Computed values

| Crystal | Symmetry | Case | Theory | Remark | ΔH at tensile strain ε = 15% [meV/atom] | ΔH at tensile strain ε = 17.5% [meV/atom] | ΔH at tensile strain ε = 20% [meV/atom] | ΔH at tensile strain ε = 22.5% [meV/atom] | ΔH at tensile strain ε = 25% [meV/atom] | ΔH at tensile strain ε = 27.5% [meV/atom] |
|---|---|---|---|---|---|---|---|---|---|---|
| cobalt disilicide | Fm-3m, No. 225 | C1 (fluorite) structure, hydrostatic pressure held at 4 GPa, pulled along [100] with the remaining stresses relaxed to that hydrostatic state, stress and strain zeroed after pressurization | DFT (r2SCAN) | run without spin, though a magnetic state lies lower at the highest stress; past the first instability in r2SCAN | 94.9 | 124.9 | 158.3 | 196.1 | 238.6 | 285.5 |